H2O2-induced oxidation in water of the In–P linkage in an In(OH)2(H2O)–PH2 cluster representing InP, with 3 extra water molecules treated explicitly, 1 mol L⁻¹ etchant, oxidation via a multistep mechanism
functional: PBE0-D3(BJ)/SMD//B3LYP-D4
remark: this method missed its lab check; the change with temperature is unreliable; the metal has fewer neighbors than in many solids, so may react far more easily than its film; the metal may hold too few waters; ωB97M-V's barriers on metals are below measured ones
log10 k (Eyring, per bond, k in s⁻¹, 80 °C, 1 M etchant): -3.1

bare Mo(110), reaction RuO4 → Ru* + O* + O* + O* + O*, 1.12 nm² cell
functional: RPBE//r2SCAN+rVV10
remark: not checked against measurements
reaction energy with the products still adsorbed and the surface annealed, referenced to the separated reactants: -10.92 eV

Langmuir–Hinshelwood step NbI* + H* → Nb* + HI* on Si-terminated NbSi2(10-12)
functional: rev-vdW-DF2
remark: this method puts whole depositions too far uphill; the surface itself rearranges
surface reaction energy ΔE, each adsorbate in its own cell: 2.39 eV

Br/Cu(100) with 15.8 Br atoms nm⁻² adsorbed on the originally clean surface, periodic surface cell, 1.01 nm² in area
functional: rev-vdW-DF2//r2SCAN+rVV10
remark: a rebuilt layer, which a real surface needn't reach; r2SCAN+rVV10 missed its lab check on level shifts
vacuum level relative to the Fermi level: 5.57 eV
change in work function from the unmodified surface: 0.81 eV